{"compound": "YCuTe2", "space_group": "P63mc", "system": "temperature: 300, doping: 20", "method": "r2SCAN's bands with HSE06's correction to the gap (with spin-orbit coupling)", "theoretical Eg with SOC (negative values indicate band overlap) [eV]": 0.89}
{"compound": "LaAlH6", "space_group": "R-3m", "system": "temperature: 300, doping: 19", "method": "r2SCAN's bands with HSE06's correction to the gap (with spin-orbit coupling)", "theoretical Eg with SOC (negative values indicate band overlap) [eV]": 3.38}
{"compound": "laitakarite (Bi4Se3)", "space_group": "R-3m, No. 166", "method": "r²SCAN", "theoretical Eg with SOC (negative values indicate band overlap) [eV]": -0.53}
{"compound": "Li2TbIn", "space_group": "Fm-3m", "system": "temperature: 300, doping: 20", "method": "PBEsol", "remark": "4f levels left out", "theoretical Eg with SOC (negative values indicate band overlap) [eV]": -0.35}
{"compound": "4H-tin disulfide", "space_group": "P63mc, No. 186", "system": "temperature: 600, doping: 20", "method": "r2SCAN's bands with HSE06's correction to the gap (with spin-orbit coupling)", "theoretical Eg with SOC (negative values indicate band overlap) [eV]": 2.15}
{"compound": "mercury titanate", "space_group": "C2/m, No. 12", "system": "temperature: 300, doping: 20", "method": "r²SCAN", "theoretical Eg with SOC (negative values indicate band overlap) [eV]": 2.24}
{"compound": "rubidium nickel sulfide Rb2Ni3S4", "space_group": "Fmmm, No. 69", "system": "temperature: 600, doping: 21", "method": "r2SCAN's bands with HSE06's correction to the gap (with spin-orbit coupling)", "theoretical Eg with SOC (negative values indicate band overlap) [eV]": 2.27}
{"compound": "potassium gold telluride KAuTe", "space_group": "Cmcm, No. 63", "system": "temperature: 600, doping: 20", "method": "r2SCAN's bands with HSE06's correction to the gap (with spin-orbit coupling)", "theoretical Eg with SOC (negative values indicate band overlap) [eV]": 1.23}
{"compound": "mercury uranium oxide HgUO4", "space_group": "R-3m, No. 166", "system": "temperature: 600, doping: 20", "method": "r2SCAN's bands with HSE06's correction to the gap (with spin-orbit coupling)", "theoretical Eg with SOC (negative values indicate band overlap) [eV]": 2.96}
{"compound": "Tl3VS4", "space_group": "I-43m", "system": "temperature: 600, doping: 21", "method": "r2SCAN's bands with HSE06's correction to the gap (with spin-orbit coupling)", "theoretical Eg with SOC (negative values indicate band overlap) [eV]": 2.71}
{"compound": "Cs3VSe4", "space_group": "I-43m", "method": "r2SCAN's bands with HSE06's correction to the gap (with spin-orbit coupling)", "theoretical Eg with SOC (negative values indicate band overlap) [eV]": 2.27}
{"compound": "ScOCl", "space_group": "Pmmn", "system": "temperature: 600, doping: 21", "method": "r2SCAN's bands with HSE06's correction to the gap (with spin-orbit coupling)", "theoretical Eg with SOC (negative values indicate band overlap) [eV]": 5.98}